Simulation summary

PBE gives a freestanding sheet of ScAsSe2Te an average nearest-neighbour interatomic distance of 2.706 angstrom, a thickness t measured between outermost atomic centres of 6.589 angstrom, a lattice parameter a of 3.956 angstrom and an average Sc-site bond length (3 nearest neighbors) of 2.619 angstrom.

PBE gives monoclinic ordered Ge0.25Si0.75O2 (space group C2/m, No. 12) a density of 4.667 g/cm^3, an average nearest-neighbour interatomic distance of 1.788 angstrom, a lattice parameter a of 8.575 angstrom, a unit-cell edge length b of 5.499 angstrom, a unit-cell edge length c of 4.299 angstrom and a β angle of the conventional unit cell of 90.50 °.

WC predicts that orthorhombic Al7Co3Ti6 (space group Pmm2, No. 25) (pressure: 10 GPa) has a mean density of states in a window of roughly ±0.4 eV centred on EF of 0.868 states/eV per atom and a largest local magnetic moment (spin contribution) of 0.001 Bohr magnetons.

PBEsol gives hexagonal NbWCN (space group P-6m2, No. 187) a V/N of 12 Å3/atom.

PET-OMat-S (machine-learned potential) predicts that rhombohedral ordered LiTa0.5Nb0.5O3 (space group R3, No. 146) (+2.25% (0001) biaxial strain) has an elastic strain energy of 6.883 meV/atom and a ⟨σ∥⟩ (tension positive) of 4.237 GPa.

PBEsol gives monoclinic Al6WZr (space group C2/m, No. 12) a lattice parameter a of 9.396 angstrom, a unit-cell edge length b of 3.844 angstrom, a unit-cell edge length c of 7.700 angstrom, a density of 5.708 g/cm^3, an average nearest-neighbour interatomic distance of 2.699 angstrom and a β angle of the conventional unit cell of 113.9 °.

PBEsol predicts that hexagonal BiBaLi (space group P-6m2, No. 187) has a heat of formation of -0.8 eV atom⁻¹.

AM05 predicts that hexagonal Y3CF5 (space group P-62m, No. 189) has a heat of formation of -3.0 eV atom⁻¹.